DFT-PBEsol run on Sr3Ga3Si2AsO14 (P321) finished: max. thickness-shear k² = 4.9 %, highest e31,f of a substrate-clamped film = 0.70 C/m², maximum piezoelectric energy-harvesting FOM (e31,f)²/(ε_0ε_r) = 4.8 GPa
r2SCAN+rVV10 run on Cs2GeTeSe2 (C2/m) finished: D_calc = 4.41 g cm⁻³, energy relative to competing phases = 4 meV per atom, cohesive energy E_c = 3.24 eV atom⁻¹
DD-r2SCANH with spin-orbit coupling run on RbAsH2 (C2) finished: DD-r2SCANH minimum direct gap minus fundamental gap = 0.00 eV
DFT (r2SCAN) run on iridium(III) bromide (IrBr3) (R-3) finished: optical permittivity ε_opt = 5.56
DFT (r2SCAN) run on KAlSi2O6 (C2) finished: ΔH_f = -2.99 eV atom⁻¹ [observed: KAlSi2O6 (leucite, I41/a): formation enthalpy = -3019 kJ/mol (298 K)]
DFT-PBEsol run on vanadium tetraphosphide (VP4) (C2/c) finished: D_calc = 3.79 g cm⁻³, density of states at the Fermi level = 0.43 per eV per atom
r2SCAN, averaged at 300 K run on Ta2NbN3S3 (P-1) finished: avg. m_h* = 0.29 m_0
DFT-PBE run on Ta2MoTc (Fm-3m) finished: volume = 16.5 Å3/atom